crystal; symmetry; case; method; remark; result
Sc2GeS; R-3m, no. 166; -; r2SCAN meta-GGA; -; "density 4.133 g/cm³; mean distance to the nearest neighbour 2.692 Å; lattice constant a 3.785 Å; lattice constant c 18.90 Å; mean distance from the Ge site to its 6 nearest neighbours 2.691 Å"
TiMoN2; Pnnm, no. 58; -; r2SCAN meta-GGA; -; formation energy -1.12 eV per atom
Ge5Si; P3m1, no. 156; -; GLLB-SC; -; calculated smallest direct gap 0.631 eV
Ag2ZnSiSSe3; Cm, no. 8; -1.6% equibiaxial strain in (100); r2SCAN meta-GGA; -; lowest optical phonon at the zone centre (negative if imaginary) 39.03 cm⁻¹
Cs3PS3; R3m, no. 160; -; r2SCAN+D4; -; formation energy -1.17 eV per atom
VMn2Zn; P4/mmm, no. 123; -; mBEEF; doubtful; net magnetic moment 1.11 μB per atom
MgThBr6; P-31m; -; SevenNet-l3i5+D3(BJ) (machine-learned potential); -; "elastic constant C11 15.63 GPa; elastic constant C12 4.78 GPa; elastic constant C13 1.42 GPa; elastic constant C33 57.12 GPa; elastic constant C44 0.32 GPa; highest zone-centre vibration of the computed cell 276.4 cm⁻¹"
InAl4Sb5; I-4; -; DFT-LDA; -; calculated band gap 1.09 eV
Sn2HfSiO8; Cmmm, no. 65; -; DFT (PBEsol); -; bulk modulus 217 GPa
Y3Ru2Au; P4/mmm, no. 123; -; DFT (PBEsol); -; volume 20.1 Å³ per atom
TiCoMo; Imma, no. 74; -; DFT-LDA; -; density of states within about 0.2 eV of the Fermi level 1.389 states/eV per atom
LaAsO3; R3m, no. 160; -; HSE06 hybrid DFT; -; calculated smallest direct gap 5.534 eV
Ba2SrO3; Immm, no. 71; -; mBJ; doubtful; hole mass (harmonic mean over directions) 1.103 m_e
YTlPbI6; P312, no. 149; -; r2SCAN meta-GGA; -; "lowest optical phonon at the zone centre (negative if imaginary) 11.08 cm⁻¹; mean electronic relative permittivity 4.469; long-wavelength refractive index (mean over directions) 2.114; birefringence (extraordinary less ordinary index) -0.107"
AuCuHgSiS4; I-4, no. 82; -; OFR2; -; volume 20.3 Å³ per atom
BaGeF; R-3m, no. 166; -; DFT (PBEsol); -; formation energy -2.21 eV per atom
BeCdGe2As4; I-4, no. 82; under uniaxial strain of -1% in the [001] direction; HSE06 hybrid DFT; -; lowest optical phonon at the zone centre (negative if imaginary) 72.38 cm⁻¹
ZnAlSiN3; P21, no. 4; -; HSEsol; -; volume 10.2 Å³ per atom
Rb2Na2HgAs2; R-3m; on the lattice of K2Na2HgAs2; DFT (PBEsol); -; calculated smallest direct gap 0.812 eV
Zr2Co3Al; R-3m; -; HSE06 hybrid DFT; -; density of states within about 0.4 eV of the Fermi level 0.476 states/eV per atom
Nb2AuC; R-3m; +1.5% biaxial strain in the (10-10) plane, other dimensions held; DFT-LDA; -; "density of states within about 0.2 eV of the Fermi level 0.487 states/eV per atom; mean Fermi velocity 4.823 10⁵ m/s; energy relative to the unstrained cell 10.43 meV/atom; mean in-plane stress, positive in tension 7.456 GPa"
Na2HgSiS4; I-42m, no. 121; under uniaxial strain of -3% in the [110] direction; DFT (PBEsol); without LO-TO splitting; highest zone-center phonon frequency 538 cm⁻¹
gallium antimonate; C2/m, no. 12; lattice fixed to that of ScSbO4; HSE06 hybrid DFT; -; calculated band gap 2.20 eV
In2GaTe3; P-3m1, no. 164; +2% biaxial strain in (0001), no Poisson relaxation; DFT (PBEsol); -; calculated band gap 0.00 eV
BSiPN4; R3, no. 146; +4.5% equibiaxial strain in (10-10); r2SCAN+D4; -; volume 12.5 Å³ per atom
bismuth trifluoride; Cmcm, no. 63; -; PET-OMat-S+D3(BJ) (machine-learned potential); without LO-TO splitting; highest zone-center phonon frequency 417 cm⁻¹
BaSrMg4Ag6; P6/mmm, no. 191; +1.5% equibiaxial strain in (10-10); r2SCAN meta-GGA; -; "density of states within about 0.4 eV of the Fermi level 0.444 states/eV per atom; mean in-plane stress, positive in tension 1.361 GPa"
Hf4NbVC6; C2/m, no. 12; -; HSE06 hybrid DFT; -; formation energy -0.87 eV per atom
K2Na2MgZn3P4; Fmm2, no. 42; -; HSE06 hybrid DFT; without LO-TO splitting; highest zone-center phonon frequency 339 cm⁻¹
Ti2TaAl5; Pmmm, no. 47; -; PET-OMAD-S (machine-learned potential); without LO-TO splitting; highest zone-center phonon frequency 355 cm⁻¹
YCuSn; P63mc, no. 186; lattice fixed to that of YAuSn; SevenNet-l3i5 (machine-learned potential); -; lowest optical phonon at the zone centre (negative if imaginary) 77.02 cm⁻¹
CaBi2O6; P-31m; +1% biaxial strain in the (0001) plane, other dimensions held; rVV10; -; calculated band gap 1.09 eV